DFT results

At the a learned potential, on a structure that the potential relaxed and DFT didn't level, tetragonal K6Te in I4/mmm shows a V_MLIP (MLIP-relaxed geometry, not DFT-relaxed) of 73.64 Å³ per atom, a MLIP formation energy (MLIP-relaxed structure, no DFT relaxation) of -0.360 eV atom⁻¹ and a MLIP energy above competing phases (MLIP-relaxed structure, no DFT relaxation) of 145 meV/atom.